First-principles data

tetragonal YRu2Ga2B (P4/mmm, No. 123) by r2SCAN → 4p orbital population per Ga atom (occupied states) 2.2, occupied Ga 4p band center relative to the Fermi level -3.30 eV, 2p orbital population per B atom (occupied states) 2.3, occupied B 2p band center relative to the Fermi level -3.97 eV
orthorhombic Y2IrAuIn4 (Amm2, No. 38) by r2SCAN → Fermi-level DOS projected onto Y 4d orbitals (per eV per Y atom) 0.57, Fermi-level DOS projected onto Ir 5d orbitals (per eV per Ir atom) 0.34, Fermi-level DOS projected onto Au 5d orbitals (per eV per Au atom) 0.052, Fermi-level DOS projected onto In 5s orbitals (per eV per In atom) 0.024, Fermi-level DOS projected onto In 5p orbitals (per eV per In atom) 0.24
monoclinic V3O7 (C2/c, No. 15) by r2SCAN+U → me* 1.50 m_0
tetragonal MnNi5Te (P4/mmm, No. 123) by r2SCAN → intensity reflection coefficient at 450 nm 56 %, intensity reflection coefficient at 550 nm 65 %, intensity reflection coefficient at 633 nm 66 %, intensity reflection coefficient at 650 nm 66 %